DFT results

According to OFR2, Bi substituting for Si in Y5Si3 (space group P63/mcm) (1 in 12) has a DOS within ~0.4 eV of EF of 0.628 states/eV per atom.
At the HSE level, CsLi2BiBr6 (space group R-3) shows a computed width of the largest electronic gap close to EF of 4.211 eV and a computed HOMO-LUMO energy gap ΔEHL of 4.211 eV.